Computed values

| Crystal | Symmetry | System | Method | Remark | Result |
|---|---|---|---|---|---|
| splitting of the Si–Br bond in Si(SiH3)3–Br (a cluster mimicking Si after halogen-based etching) on reaction with HF under aqueous conditions | - | 6 additional explicit water molecules, 1 M etchant, associative mechanism | LC-ωPBE-D3(BJ)/SMD//B3LYP-D4 | this method missed its lab check; rough, as its top isn't a saddle | Gibbs energy barrier at 25 °C (largest rise from the reactants or any minimum reached first) 34.8 kJ/mol; log10 of the Eyring rate per bond in s⁻¹ (25 °C, 1 mol/L of etchant) 6.7 |
| a 5-atom Mg cluster on bare C54-TiSi2(001) | - | lowest heaped or upright form | r2SCAN+rVV10 | the thin slab distorts; the surface is metastable, as it has a lower form | shortest Mg-Mg distance within the cluster 2.94 Å; shortest distance to a surface Si atom 2.61 Å; net Hirshfeld spin moment on the cluster 0.0 μB; adhesion energy against the free cluster frozen in this shape (positive if bound) 6.57 eV |
| indium zinc oxide (amorphous, 5 In per 1 Zn) | - | In atom (bonded to 5 O at 2.04 to 2.18 Å), defect-free, melt-quenched sample 6 | r2SCAN with semicore states | such values missed their lab check, which had only other elements; a learned potential made the glass | quadrupole coupling C_Q of ¹¹⁵In -237 MHz |
| Sc in place of one Si atom in the top plane of the Si-terminated TaSi2(10-12) surface | - | - | BEEF-vdW on rescaled rev-vdW-DF2 geometries | the same calculation in rev-vdW-DF2 missed its lab check on pure metals | substitution energy (Sc taken from solid Sc, Si returned to solid Si) 0.47 eV; segregation energy (from the like site 4.2 Å deep, negative if this site is favored) -0.90 eV |
| Al(C2H5)2(EtCp) adsorbed on Al/Ru-terminated RuAl(110) | - | - | rev-vdW-DF2 | this method missed its lab check; an adsorbate's ring lies on the surface, and has nearly left its metal | adsorption energy (negative if bound) -3.30 eV; formation energy (against Al(s), CH4(g) and H2(g)) 6.42 eV |
| Mo atom dissolved interstitially in amorphous CaMgSi2O6 | - | charge state 0, averaged over cells | PBEsol on r2SCAN geometries | not checked against measurements; a learned potential made the glass | barrier to migrate 10 Å from its lowest site 3.33 eV |
| 4H-CSi | - | nearest-neighbor Cl_C–Be_Si pair, 4H phase, S = 1/2 center at the C h site and Si k site, net charge 0 e, local symmetry close to C1 | DD-PBE0 on HSE06 geometries | - | net spin on all the Be atoms 0.00 electrons; net spin on all the C atoms 0.28 electrons; net spin on all the Cl atoms 0.02 electrons; net spin on all the Si atoms 0.70 electrons |
| Hf0.5Zr0.5O2 (orthorhombic, (100) orientation) on SiO2 (amorphous) | - | Hf atom (bonded to 8 O at 2.04 to 2.66 Å; 4.7 Å from the defect's centre; 0.7 Å into the orthorhombic Hf0.5Zr0.5O2 from the interface) at an O vacancy with added H (charge +3; 1.4 Å into the amorphous SiO2 from the interface) in a stack | r2SCAN ΔSCF on HSE06 geometries | atoms' shifts narrowly missed their lab check; one small model of the interface; the alloy is an ordered stand-in; includes a wider rearrangement of the stack; atoms move off their sites; the passivant doesn't stay bonded at the defect; the frozen core made Hf's shifts 21% too large in test molecules | core-level Hf 4f binding-energy shift (relative to the same atom without the defect) 1.09 eV |
| beta-Ga2O3 | C2/m | Mg on Ga's site next to interstitial Ga, in its lowest form at each charge | HSE06 | not checked against measurements | lowest principal value of the elastic dipole (positive if it expands the crystal) (charge +2, Fermi level at the valence band top) 5.0 eV; middle principal value of the elastic dipole (positive if it expands the crystal) (charge +2, Fermi level at the valence band top) 12.1 eV; highest principal value of the elastic dipole (positive if it expands the crystal) (charge +2, Fermi level at the valence band top) 21.3 eV |
| the gas-phase abstraction Ir(EtCp)(CO)2 + CH3 → Ir(cyclo[C(CHCH3)CHCHCHCH])(CO)2 + CH4 | - | - | PW6B95-D3(BJ)//ωB97X-D3(BJ) | the same calculation in ωB97M-V missed its lab check on activation energies | activation enthalpy at 298 K (from separated reactants, doublet path) 25.1 kJ/mol |
| hexagonal La2O3 | P-3m1 | Sb on La's site, charge -1, spin 1/2, about Cs symmetry, nucleus: O with 5 La at 2.43 to 2.82 Å, 2.8 Å from the atom with the most spin | HSE06 | this charge is never the stable one | isotropic ¹⁷O hyperfine coupling a -20.6 MHz; axial ¹⁷O hyperfine coupling b (A∥ = a + 2b) -7.37 MHz; net spin on the atom (in its Voronoi cell) 0.064 electrons; net s spin on the atom (in its PAW sphere) 0.003 electrons; net p spin on the atom (in its PAW sphere) 0.036 electrons |
| monoclinic O2Zr | P21/c | Mg_Zr, μ_tot(q = +2) = 2 μB, μ_tot(q = +1) = 1 μB | HISS + one-dimensional multiphonon theory with HSE06 coupling | the same atoms are lower as another defect; the carrier changes its orbital on the way; the host also self-traps holes; from an extrapolated curve; such values missed their lab check badly, and real capture can be far faster | direct multiphonon capture cross-section at 300 K (hole capture at charge +1) 4.1e-17 cm² |
| MgO | Fm-3m | nearest-neighbor Li_Mg–Li_Mg pair, charge 0, spin 1, about D2h symmetry, nucleus: Mg with 6 O at 2.07 to 2.12 Å, 2.12 Å from the atom with the most spin, mean of 4 alike | PBEsol on HSE06 geometries | HSE06, which gave the structure, may spread the hole too far; not a gapped ground state in this method | quadrupole coupling eQVzz/h of ²⁵Mg 0.75 MHz; net spin on the atom (in its Voronoi cell) -0.004 electrons |
| ScF3(100), fivefold site | - | ligand transfer F* + BCl3 → Cl* + BFCl2, which hands Cl to a top Sc atom (originally bonded to 5 F; already with 1 Cl in place of as many F), lateral cell area of 1.62 nm² | RPBE//r2SCAN+rVV10 | not checked against measurements; other bonds change too | reaction energy (from the separated reactants to the adsorbed products, before desorption) 0.87 eV |
| a-InGaZnO (In:Ga:Zn = 2:1:3) | - | O atom (bonded to 2 In and 1 Zn at 1.97 to 2.18 Å), defect-free, melt-quenched sample 5 | r2SCAN with semicore states | such values missed their lab check; a learned potential made the glass | quadrupole coupling C_Q of ¹⁷O 3.36 MHz |
| alpha-CaF2 | - | nearest-neighbor O_F–Na_Ca pair, charge +2, Cs symmetry, local vibrational mode: the 2nd highest of 2 | r²SCAN | the structure may be metastable in r2SCAN; the structure changed as it relaxed | isotope shift of the harmonic wavenumber (¹⁸O in place of ¹⁶O at the defect's O) -17.2 cm-1 |
| an O vacancy with added 2 H near the interface of Al2O3 on Al0.25Ga0.75N(0001) | - | 0.8 Å into the amorphous Al2O3 from interface 1, the Ga face, (0001), of Al0.25Ga0.75N against Al2O3 | HSE06 | one site in one model | net spin moment (charge state 0) 0.00 μB |
| gaseous TiF(OH)3 | - | name: fluorotrihydroxotitanium | binary-encounter-Bethe (BEB) theory on G0W0 levels//ωB97X-D3(BJ) | not checked against measurements | peak total electron-impact ionization cross section 10.7 Å²; electron energy at the peak of the ionization cross section 98 eV |
| subsurface interstitial O under the Al-terminated Al3Ti(110) surface | - | the most weakly bound atom of an adsorbed layer of 5.7 O atoms/nm² (4 per cell), with the others left on the surface, most stable site 2.15 to 5 Å deep | rev-vdW-DF2 | this method missed its lab check on pure metals; reference state: metastable, as a structure with another adatom moved lies lower | energy relative to O on the surface 1.48 eV |
| intermediate of the gas-phase ligand exchange MgCp2 + AlH3 → MgHCp + AlH2Cp | - | singlet state, after bond formation but before bond cleavage | ωB97X-D3(BJ) | - | entropy at 298 K and 1 bar relative to the separated reactants -134.8 J/(mol K); Mg-Al distance (additional bond between the two reactants) 3.12 Å; Mg-Al Mayer bond order (additional bond between the two reactants) 0.19; total Hirshfeld charge on the first reactant's atoms 0.19 e |
| a shorted capacitor of polar (Pca21) Hf0.5Zr0.5O2 (001) between Ti-ended TiN(111) electrodes | - | 8 cation planes thick, ordered alloy, rock-salt TiN strained to fit the film, abrupt single-domain model, polarization counted from cubic fluorite, polarized from bottom to top, with one added O atom between cation planes 2 and 3 from the bottom, one per 79 Å², neutral cell, planes counted from the interface that the polarization points away from | r2SCAN+rVV10 | not checked against measurements; the film became distorted at an interface | out-of-plane polar cation-anion offset in cation plane 2 0.25 Å; out-of-plane polar cation-anion offset in cation plane 3 0.20 Å; out-of-plane polar cation-anion offset in cation plane 4 0.21 Å; out-of-plane polar cation-anion offset in cation plane 5 0.21 Å; out-of-plane polar cation-anion offset in cation plane 6 0.22 Å; out-of-plane polar cation-anion offset in cation plane 7 0.14 Å |
| the reaction SiHCl3* → SiHCl2* + Cl* on Si-terminated tetragonal WSi2(112) precovered with 9.6 CO per nm² | - | 1.24 nm² cell | RPBE//rev-vdW-DF2 | the surface itself rearranges; the layer rearranges into a lower form than its reference; the layer has a lower arrangement that the search missed; counts from the reactant's rearranged layer; the top may be too high, as its layer is in a higher form than the reactant's; the search may have missed a lower arrangement of the layer; may include a further rebuilding of the surface; the layer is metastable; the reactant is unbound in this method, so this means little | activation barrier from the adsorbed reactant 2.01 eV |
| the reaction SiH2I2* → SiHI2* + H* on Ru/Si-terminated CsCl-type RuSi(110) precovered with 3.1 PF3 per nm² | - | 0.97 nm² cell | rev-vdW-DF2 | this method missed its lab check on clean surfaces' barriers; it may split as it lands | activation barrier from the adsorbed reactant 0.05 eV |
| GaN(0001) at θ(F) = 0.75 ML with respect to top-layer Ga | - | ligand transfer F* + Si(CH3)4 → CH3* + SiF(CH3)3, which hands CH3 to a top Ga atom (originally bonded to 3 N and 3 F), lateral cell area of 1.40 nm² | ωB97M-V//r2SCAN+rVV10 | not checked against measurements; other bonds change too; the polar slab has an unscreened field | reaction energy (from the most strongly bound state found to the separated products) 1.44 eV |